Calculated properties

DFT-r2SCAN gives InGaTe (space group #156) (+1% [0001] uniaxial strain) a D(E) averaged from about 0.2 eV below to about 0.2 eV above EF of 0.309 states/eV per atom, an average electron speed at the Fermi level of 8.321 10⁵ m/s, an elastic strain energy of 0.326 meV/atom and an applied uniaxial stress (σ > 0 for tension) of 0.319 GPa.
DD-PBE0 predicts that InAl2P3 (space group #119) (under biaxial strain of +1% in the (001) plane) has a calculated Eg (direct) of 2.396 eV.
DFT-HSE06 gives Mg2IrCuN2 (space group #47) a V/N of 13.5 Å³ per atom.
DFT (LDA) predicts that PdGa2 (space group Fm-3m) (remark: without LO-TO splitting) has a highest Γ-point phonon frequency of 187 cm-1.